## monoclinic Pb2CdS2Se (C2, No. 5)
RS-DDH results
theoretical VBM–CBM gap: 0.85 eV

## CdZnO2 (Pmmm), at 8 GPa
HISS results
theoretical VBM–CBM gap: 2.34 eV

## orthorhombic ordered Si0.5Ge0.375Sn0.125 (Pmm2, No. 25), (010) in-plane biaxial strain of +1.5%
B3LYP results
theoretical VBM–CBM gap: 1.62 eV

## hexagonal V2CSb (P6_3/mmc, No. 194), (0001) in-plane biaxial strain of +4.5%
hybrid DFT (HSE06) results
theoretical VBM–CBM gap: 0.00 eV

## Rh4IrPtAl6 (P4/mmm)
WC results
theoretical VBM–CBM gap: 0.00 eV

## L10 NiFe (P4/mmm, No. 123)
OFR2 results
theoretical VBM–CBM gap: 0.00 eV

## tetragonal NiSiP2 (P-4m2, No. 115), (001) in-plane biaxial strain of -0.5%
GAM results
theoretical VBM–CBM gap: 0.00 eV

## tetragonal SrNiCoSn2 intermetallic (P4/nmm, No. 129), (001) in-plane biaxial strain of +0.5%
DFT-PBEsol results
theoretical VBM–CBM gap: 0.00 eV